formula, space group, system, functional, remark, result, experiment
Al2SeO6, P-31m, -, r2SCAN, -, E_f -1.9 eV/atom, -
(102)-oriented Fe8Co3Pt surface, I4/mmm, -, r2SCAN, -, work function Φ 4.3 eV, -
Nb3C2Se, P63/mmc, -, PBEsol, -, bulk modulus K 242 GPa, -
YTiRuO6, C2/m, -, HSE06, -, maximum on-site magnetic moment 1.61 μB; saturation magnetisation μ_0M_s 0.00 T; E(lowest non-FM order) − E(FM) -12 meV per magnetic atom, -
NpWO6, Pc, -, r²SCAN+U, -, crystallographic density D_x 7.17 g/cm^3; decomposition energy (negative if stable) 26 meV atom⁻¹, -
Na2MgNb4O8, R-3m, gap: G0W0, "the Bethe-Salpeter equation (on r²SCAN's bands, from G0W0's gap)", -, calculated first bright exciton energy (based on the G0W0 gap) 2.33 eV, -
(111)-oriented Li2NiSi surface, F-43m, NSP calculation, PBEsol, -, E_surf 0.9 J m⁻², -
Ti3InN, Pm-3m, no spin, r2SCAN, -, E_f -1.0 eV/atom, -
(010)-oriented Ba9Pb16Zr6Ti2O25Se2S14 surface, Fmm2, -, r2SCAN, -, E_surf 0.2 J m⁻², -
Zn8Si18O41(BO3)2, C2, -, r2SCAN, -, shear modulus G 33 GPa; E 79 GPa, -
GaGe2AsTe6, R3, "temperature: 600, bands: hse06, carriers: holes, doping: 19", "AMSET without the carriers' screening of phonons (r²SCAN's bands fitted to HSE06's, with spin-orbit coupling)", -, "S (AMSET, p = 10¹⁹ cm⁻³, T = 600 K) 372 uV/K", -
(010)-oriented Li2Cd3SiTe6 surface, P1, -, r2SCAN, -, E_surf 0.2 J m⁻², -
B2 CoGa, Pm-3m, -, r2SCAN, -, crystallographic density D_x 9.17 g/cm^3; decomposition energy (negative if stable) -10 meV atom⁻¹; cohesive energy E_c 3.97 eV/atom; Fermi-level density of states 0.31 per eV per atom, -
(010)-oriented Mg2AlTaN4 surface, Pc, -, r2SCAN, -, E_vac − E_VBM 5.2 eV, -
(001)-oriented CuAlSi2As4 surface, I-4, -, r2SCAN, may be polar, E_surf 0.9 J m⁻², -
(01-11)-oriented MgZn2As2 surface, P-3m1, -, r²SCAN+rVV10, -, E_surf 0.8 J m⁻², -
AuRhO2, R-3m, -, r2SCAN, -, cell volume per atom 13 Å^3/atom, -
Pd3Au2Cd, Cmmm, -, r2SCAN, -, resistivity ρ at 300 K 3 μΩ·cm, -
AgAsS2, Cc, -, HSE06, -, calculated electronic band gap 1.0 eV, "AgAsS2 (phase not stated): band gap 2.11 eV (295 K, indirect, polarization parallel to crystal axis, indirect absorption edge)"
Co5Ga8, P4/mmm, "wavelength: 555, thickness: 10", "r²SCAN, from the optical spectrum", -, Drude plasma energy ħω_p 2.23 eV, -
Hf2TiN3, I4/mmm, -, "Eliashberg theory (on r²SCAN's linear response, with PBEsol's spin-orbit correction)", -, "ξ_clean (r²SCAN, incl. spin-orbit coupling correction, if any) 35 nm; product λ⟨ω²⟩ of EPC constant and mean square phonon frequency in r2SCAN, with any SOC correction 919 meV²; ω_ln 18.7 meV", -
Ba3Fe4O12, Im-3m, -, r2SCAN, -, E_f -1.8 eV/atom, -
Ag3AuIn2Ga2Te8, P2, -, phonons at Γ and the response to a field (r²SCAN+rVV10), -, DC dielectric constant specified in the AMSET settings 13.9; polar phonon effective energy ħω_eff 15 meV, -
NaAsP2S6, P1, wavelength: 1550, "crystal optics for second-harmonic generation (r²SCAN's bands, shifted to HSE06's gap)", -, walk-off angle ρ for the best phase-matched direction at 1550 nm 14.8 deg; optical birefringence at 1550 nm 0.651; shortest phase-matching SHG output wavelength 509 nm, -
HgCdSnS4, I-4, -, r²SCAN+rVV10, -, net magnetic moment μ 0.0 μ_B/atom, -
Lu2PdSi3, Pmma, -, "r²SCAN, with a core hole", -, average Pd 3d5/2 binding energy (core-hole method) 337.42 eV; span of 3d5/2 XPS binding energies over all palladium sites 0.00 eV, -
Co3Pt, I4/mmm, -, r2SCAN, -, maximum on-site magnetic moment 2.12 μB; saturation magnetisation μ_0M_s 1.50 T; magnitude of the spin polarisation P at the Fermi energy 70 %; E(lowest non-FM order) − E(FM) 156 meV per magnetic atom, Co3Pt (phase not stated): saturation magnetisation 1.382 T (chemically ordered)
In7Se2S7, P3m1, -, r²SCAN+rVV10, -, net magnetic moment μ 0.0 μ_B/atom, -
FeBe4, I4/m, -, r2SCAN, -, shear modulus G 122 GPa; E 286 GPa, -
InSbS, C2/m, -, "HSE06, on the structure from r²SCAN+rVV10, of the electrons alone, at long wavelengths", -, HSE06 birefringence 0.515; refractive index from the HSE06 hybrid functional 2.826, -
OsO2Br2, I4/mmm, -, r²SCAN+rVV10, -, E_f -0.7 eV/atom, -
AlTi3Si3O12N, R3, -, r2SCAN, -, bulk modulus K 150 GPa, -